DFT results

ordered In0.8Ga0.2Sb0.6As0.4 in Cm; PBEsol; energy of mixing from In4GaSb5 and In4GaAs5 in the Imm2 structure: 9.554 meV/atom